Simulation summary

| Compound | Symmetry | Case | Method | Result | experiment |
|---|---|---|---|---|---|
| WGeSi | Cm | (010) surface, 4.6 Å film | PBEsol | density of states within about 0.2 eV of the Fermi energy 0.677 states/eV per atom | - |
| CoNi3 | I4/mmm | - | PBEsol | density of states within about 0.2 eV of the Fermi energy 1.281 states/eV per atom; average band velocity magnitude at EF 2.569 10⁵ m/s; spin polarisation near the Fermi level -74.77 %; largest local spin magnetic moment μ_spin 1.689 μ_B | CoNi3 (Fm-3m): ordered moment 1.9 μB (for Co, neutron diffraction) |
| NiSi | Pmmn | - | r2SCAN | density of states within about 0.2 eV of the Fermi energy 0.253 states/eV per atom; average band velocity magnitude at EF 6.159 10⁵ m/s | - |
| NiS | - | film, in (001) orientation,, about 14 Å thick, with O for the outermost S | r2SCAN | density of states within about 0.2 eV of the Fermi energy 0.545 states/eV per atom; spin polarisation near the Fermi level -44.73 %; largest local spin magnetic moment μ_spin 1.315 μ_B | - |
| TiHfCN | R3̄m | (112̄0)-oriented surface, 7.8 Å film | PBE | density of states within about 0.2 eV of the Fermi energy 0.317 states/eV per atom | - |
| PtS₂ | Pnnm | - | PBE | density of states within about 0.2 eV of the Fermi energy 0.420 states/eV per atom | - |
| IrO2 | Pa-3 | (110) surface, 6.9 Å film | vdW-DF2 | density of states within about 0.2 eV of the Fermi energy 0.627 states/eV per atom | - |
| Ni | Fm-3m | (111) surface, 6.0 Å film | AM05 | density of states within about 0.2 eV of the Fermi energy 1.918 states/eV per atom; spin polarisation near the Fermi level -82.89 %; largest local spin magnetic moment μ_spin 0.686 μ_B | - |